DFT results

compound; case; method; remark; log10 of the reaction rate per bond in 1/s from the Eyring equation at 80 °C with 1 M etchant
aqueous Al-N scission with NH3 as the etching species (Al(OH)2(H2O)-NHAl(OH)2(H2O) cluster for AlN); 3 further explicit waters, etchant at 1 mol/L, a path on which the metal first binds the new group; ωB97M-V/SMD//B3LYP-D4; "this method missed its lab check; the change with temperature is unreliable; the metal has fewer neighbors than in many solids, so may react far more easily than its film; the metal may hold too few waters; ωB97M-V's barriers on metals are below measured ones; forms with a further bridge, which can be much lower, were left out"; 3.8